First-principles data

We ran rev-vdW-DF2 on Ir(EtCp)(chd) adsorbed on Ir(100) (chd: 1,3-cyclohexadiene) (remark: an adsorbed state has a lower form, perhaps behind a barrier) and found that its shortest bond from adsorbate C to surface Ir is 2.23 Å, its longest C-C bond length within the adsorbate is 1.54 Å and its longest Ir-C bond length within the adsorbate is 2.46 Å.